According to r2SCAN+rVV10, SiO2(101)-supported Mo_3 (α-cristobalite phase, 2.4 –OSiMe3 and 2.4 –OH per nm² of surface) (lowest-energy 2D structure, lying flat) (remark: may include a change of the surface itself; an atom lies within the surface) has a net Bader charge on the cluster of 0.38 e and an adhesion energy against the free cluster frozen in this shape (positive if bound) of 1.40 eV.